1. YPtAg2 (100) [I4/mmm, No. 139], 4.0 Å thick: PBEsol vacuum work function 3.4 eV
2. BaPdAgZn (11-20) [R3m, No. 160], 9.0 Å thick: rev-vdW-DF2 (remark: doubtful) electronic DOS in a window of about ±0.2 eV centered on the Fermi energy 0.406 states/eV per atom
3. BeHgS2 (010) [Pmn21, No. 31], 7.6 Å thick: PBEsol surface formation energy 0.3 J/m^2
4. Mg2AuAg (110) [Fm-3m, No. 225], 4.6 Å thick: PBEsol (remark: doubtful) electronic DOS in a window of about ±0.2 eV centered on the Fermi energy 0.538 states/eV per atom
5. orthorhombic MgSiN2 [Pna21], Na substituting for Mg, 1 in 8: PET-OMat-S (machine-learned potential) energy of substitution 2.8 eV
6. YPt2Cu2 [I4/mmm, No. 139], neutral interstitial Cu (Cu_{i}), simulation box of 25 atoms: r2SCAN+SOC electronic DOS in a window of about ±0.4 eV centered on the Fermi energy 0.368 states/eV per atom
7. CoPtZn2 (110) [Fm-3m, No. 225], 6.2 Å thick: HSE06 electronic DOS in a window of about ±0.2 eV centered on the Fermi energy 0.300 states/eV per atom, largest local spin magnetic moment μ_spin 1.953 μB
8. LiAuH2 [R-3m], (11-20) surface, 7.8 Å film: r2SCAN ionisation energy 4.9 eV
9. CoPt3 (110) [P4/mmm, No. 123], 3.8 Å thick: r2SCAN electronic DOS in a window of about ±0.2 eV centered on the Fermi energy 1.076 states/eV per atom, spin polarization near the Fermi level -40.82 %, largest local spin magnetic moment μ_spin 2.312 μB
10. CaO3 (100) [Aea2, No. 41], 11.3 Å thick: PBEsol+D3(BJ) ionisation energy 4.6 eV
11. VPdS2 [P-6m2, No. 187]: HSEsol calculated bandgap 0.0 eV
12. Pt2PdZn4 [I4/mmm, No. 139], Li dopant on a Zn site (Li_{Zn}), 1 out of 16: r2SCAN+SOC (remark: doubtful: it includes the strain energy of another functional's geometry) energy of substitution -0.2 eV
13. CsAcS2 (11-20) [R-3m, No. 166], 4.4 Å thick: HSEsol ionisation energy 5.0 eV
14. Ti13Ni2 [P-1, No. 2]: PBEsol bulk modulus B0 125 GPa
15. TaNbAgS4 [P3m1], sheet, 2 layers: r2SCAN+D3(BJ)-ATM electronic DOS in a window of about ±0.2 eV centered on the Fermi energy 0.373 states/eV per atom
16. Na2MnSnSe4 [I-4, No. 82], neutral vacancy on the Na sublattice (V_{Na}) (site 1 of 2), 32-atom cell, μi = μi(pure element): MACE-MPA-0 (machine-learned potential) formation enthalpy 2.0 eV
17. CaY2Se4 [P2/m, No. 10], Sb dopant on a Se site (Sb_{Se}) (4-fold site), 1 out of 16: r2SCAN+D3(BJ)-ATM net μ_spin per cell 1 μB, largest local spin magnetic moment μ_spin 0.436 μB
18. Ta2W2MoSi10 [Fmm2, No. 42], neutral vacancy on the W sublattice (V_{W}) (site 1 of 2), 45-atom cell, μi = μi(pure element): HSE06 (remark: doubtful: it includes the strain energy of another functional's geometry) formation enthalpy 4.5 eV
19. dipalladium silicide [P31m, No. 157], W dopant on a Pd site (W_{Pd}) (4-fold site), 1 out of 18: HSE06 energy of substitution 3.5 eV
20. RbK5As2 (11-20) [P3m1, No. 156], 11.5 Å thick: r2SCAN electron affinity 2.1 eV
21. Ba3Hf2MoO9 [P-3m1, No. 164], neutral vacancy on the Ba sublattice (V_{Ba}) (site 2 of 2), 30-atom cell, μi = μi(pure element): SCAN+rVV10 (remark: doubtful: it includes the strain energy of another functional's geometry) formation enthalpy 5.4 eV
22. MnFe5Ni6 [P4/mmm, No. 123], Pt dopant on a Ni site (Pt_{Ni}) (site 2 of 3), 16.7% Pt doping: HSE06 electronic DOS in a window of about ±0.4 eV centered on the Fermi energy 0.446 states/eV per atom, spin polarization near the Fermi level -54.65 %, net μ_spin per cell 22.91 μB, largest local spin magnetic moment μ_spin 3.872 μB
23. TiTaW4 [Cmmm]: HSE06 (remark: doubtful: it includes the strain energy of another functional's geometry) ΔEf -0.1 eV per atom
24. TiMnIrSn [F-43m, No. 216], neutral Ir-on-Sn antisite (Ir_{Sn}), 32-atom cell, μi = μi(pure element): PBEsol (remark: doubtful) formation enthalpy 1.2 eV